DFT results

* Ag$_2$H$_2$OS (Pm, #6), keeping the Na$_2$H$_2$OS lattice: GGA-PBE (remark: doubtful) density of electronic states g(E) within roughly 0.2 eV on either side of the Fermi level 0.043 states/eV per atom
* MoFe$_2$Al (Fm$\bar{3}$m, #225): LDA density of electronic states g(E) within roughly 0.2 eV on either side of the Fermi level 0.920 states/eV per atom, mean Fermi speed 1.891 10⁵ m/s, spin polarization around the Fermi energy 68.88 %, maximum spin magnetic moment on a single atom 0.401 Bohr magnetons